| formula | space group | system | theory | result |
|---|---|---|---|---|
| trigonal Pt2ZnGa2 | P-3m1 | - | MACE-MPA-0 (machine-learned potential) | lowest ω_opt(Γ) (< 0 if imaginary) 77.10 1/cm |
| trigonal Al5BN6 | P31m | +2% uniaxial strain along [0001] | GGA-PBEsol | lowest ω_opt(Γ) (< 0 if imaginary) 247.5 1/cm; average lattice thermal conductivity at room temperature 113.6 W m⁻¹ K⁻¹; lattice contribution to the thermal conductivity normal to the c axis at room temperature 112.0 W m⁻¹ K⁻¹; lattice thermal conductivity κ_L along c at room temperature 116.8 W m⁻¹ K⁻¹; average lattice thermal conductivity of the isotopically pure crystal at room temperature 114.2 W m⁻¹ K⁻¹ |
| Cs2CaCd2Se4 | C2/m | -1% biaxial strain in the (010) plane | r²SCAN | lowest ω_opt(Γ) (< 0 if imaginary) 43.38 1/cm; relative permittivity ε_r (electronic contribution, averaged over directions) 4.732; directionally averaged long-wavelength refractive index 2.175 |
| monoclinic ZnCd3SSe2Te | Cm | - | HSE03 | lowest ω_opt(Γ) (< 0 if imaginary) 35.26 1/cm |